Simulation summary

We ran DFT-PBE on Br1 Cs1 K1 N1 O8 (space group I-4m2) (with the lattice vectors of CsKNO8I) and found that its mean nearest-neighbour (NN) spacing is 1.769 Å and its mean Br-site bond distance (CN = 4) is 1.652 Å.
We ran DFT-PBEsol on Sn2 Ti1 (space group I4/mcm) (with the lattice vectors of MnSn2) and found that its mean nearest-neighbour (NN) spacing is 2.732 Å and its mean Ti-site bond distance (CN = 10) is 2.747 Å.
We ran DFT (r2SCAN) on Pb3HfZr2S9 (space group Cmmm) (on the lattice of Pb3HfTi2S9) and found that its mean nearest-neighbour (NN) spacing is 2.524 Å and its mean Zr-site bond distance (CN = 6) is 2.451 Å.
We ran DFT-PBEsol on a two-dimensional crystal of S2 Se4 Sn3 (ε_biax = +0.8% in plane) and found that its mean nearest-neighbour (NN) spacing is 2.643 Å, its distance between the outermost atomic planes is 3.216 Å, its shortest Se–X distance (X in the first shell) is 2.690 Å and its maximum first-shell Se–neighbour separation r_max is 2.722 Å.
We ran DFT-PBEsol on Al7 Co1 (space group P2/m) (+3% equibiaxial strain in (001), other strain components zero) and found that its mean nearest-neighbour (NN) spacing is 2.685 Å, its shortest Al–X distance (X in the first shell) is 2.578 Å and its maximum first-shell Al–neighbour separation r_max is 2.993 Å.
We ran rVV10 on molysite (FeCl3) (+3% strain along the [11-20] axis, no transverse cell relaxation) (remark: not the ground state) and found that its mean nearest-neighbour (NN) spacing is 2.410 Å, its shortest Cl–X distance (X in the first shell) is 2.406 Å and its maximum first-shell Cl–neighbour separation r_max is 2.439 Å.
We ran rev-vdW-DF2 on Nb1 Se8 W3 (space group P-6m2) (with the lattice vectors of NbW3S8) and found that its mean nearest-neighbour (NN) spacing is 2.522 Å and its mean Se-site bond distance (CN = 3) is 2.522 Å.
We ran DFT (LDA) on a sheet of GeAs2STe3 and found that its mean nearest-neighbour (NN) spacing is 2.723 Å, its distance between the outermost atomic planes is 9.890 Å, its cell length a is 3.901 Å and its mean As-site bond distance (CN = 6) is 2.734 Å.
When farringtonite (Mg3P2O8) ([100], [010] shear strain component = +3%) is calculated with DFT-PBE, the mean nearest-neighbour (NN) spacing is 1.654 Å, the shortest O–X distance (X in the first shell) is 1.542 Å and the maximum first-shell O–neighbour separation r_max is 1.566 Å.
We ran DFT-PBEsol on Fe1 Ru1 (space group Cm) (+1% equibiaxial strain in (001), other strain components zero) (remark: doubtful) and found that its mean nearest-neighbour (NN) spacing is 2.509 Å, its shortest Fe–X distance (X in the first shell) is 2.490 Å and its maximum first-shell Fe–neighbour separation r_max is 2.638 Å.
We ran DFT-PBEsol on ordered In0.5Al0.5N (space group P3m1) (with the lattice vectors of GaAlN2) and found that its mean nearest-neighbour (NN) spacing is 1.854 Å and its mean In-site bond distance (CN = 4) is 2.007 Å.
We ran DFT-PBEsol on Ge1 O6 Sr2 Zr1 (space group Fm-3m) (with the lattice vectors of Sr2ZrSnO6) and found that its mean nearest-neighbour (NN) spacing is 2.168 Å and its mean Ge-site bond distance (CN = 6) is 1.967 Å.
When Ce1 O3 Sr1 (space group P3m1) (-3% equibiaxial strain in (0001), other strain components zero) is calculated with DFT-PBE, the mean nearest-neighbour (NN) spacing is 2.279 Å, the shortest Ce–X distance (X in the first shell) is 2.154 Å and the maximum first-shell Ce–neighbour separation r_max is 2.509 Å.
We ran DFT-PBEsol on Co1 Ru1 (space group P21/m) (with the lattice vectors of CoFe) and found that its mean nearest-neighbour (NN) spacing is 2.376 Å and its mean Ru-site bond distance (CN = 8) is 2.459 Å.
When ZrPtS2Se2 (space group P-3m1) (+2.25% shear strain between [1-100] and [11-20]) is calculated with PBE+D3(BJ), the mean nearest-neighbour (NN) spacing is 2.525 Å, the shortest Se–X distance (X in the first shell) is 2.484 Å and the maximum first-shell Se–neighbour separation r_max is 2.682 Å.
We ran DFT-PBEsol on Ge1 In2 O7 Si1 (space group Cm) (-3% equibiaxial strain in (001), other strain components zero) and found that its mean nearest-neighbour (NN) spacing is 1.757 Å, its shortest In–X distance (X in the first shell) is 2.042 Å and its maximum first-shell In–neighbour separation r_max is 2.261 Å.
We ran DFT (LDA) on Al2SbAs (space group P-4m2) (on the lattice of Ga2SbAs) and found that its mean nearest-neighbour (NN) spacing is 2.517 Å and its mean Al-site bond distance (CN = 4) is 2.529 Å.
We ran DFT-PBE on Ag1 S2 Ti1 (space group R3m) (with the lattice vectors of AgZrS2) and found that its mean nearest-neighbour (NN) spacing is 2.607 Å and its mean Ti-site bond distance (CN = 6) is 2.532 Å.
We ran DFT (r2SCAN) on Al4 C5 Hf1 Zr1 (space group R3m) (+1.5% equibiaxial strain in (0001), other strain components zero) and found that its mean nearest-neighbour (NN) spacing is 2.101 Å, its shortest Hf–X distance (X in the first shell) is 2.352 Å and its maximum first-shell Hf–neighbour separation r_max is 2.379 Å.
We ran DFT (LDA) on a two-dimensional crystal of ordered In0.375Ga0.625Se (ε_biax = +1% in plane) and found that its mean nearest-neighbour (NN) spacing is 2.476 Å, its distance between the outermost atomic planes is 5.212 Å, its shortest In–X distance (X in the first shell) is 2.551 Å and its maximum first-shell In–neighbour separation r_max is 2.705 Å.
When Al1 Cu2 O4 Sc1 (space group P-1) (with the lattice vectors of Cu2InAlO4) is calculated with DFT-PBE, the mean nearest-neighbour (NN) spacing is 1.925 Å and the mean Sc-site bond distance (CN = 6) is 2.144 Å.
When Al2 Ga3 In1 Sb6 (space group Cm) (-2.4% strain along the [010] axis, no transverse cell relaxation) is calculated with DFT-PBEsol, the mean nearest-neighbour (NN) spacing is 2.643 Å, the shortest Sb–X distance (X in the first shell) is 2.610 Å and the maximum first-shell Sb–neighbour separation r_max is 2.775 Å.
When N5 Nb3 Ta1 V1 (space group Cm) (-3.6% equibiaxial strain in (001), other strain components zero) is calculated with DFT (r2SCAN), the mean nearest-neighbour (NN) spacing is 2.109 Å, the shortest Nb–X distance (X in the first shell) is 2.106 Å and the maximum first-shell Nb–neighbour separation r_max is 2.259 Å.
We ran DFT-PBE on Cu1 Pb1 Zr1 (space group P63/mmc) (+2.4% equibiaxial strain in (0001), other strain components zero) and found that its mean nearest-neighbour (NN) spacing is 2.864 Å, its shortest Cu–X distance (X in the first shell) is 2.714 Å and its maximum first-shell Cu–neighbour separation r_max is 2.714 Å.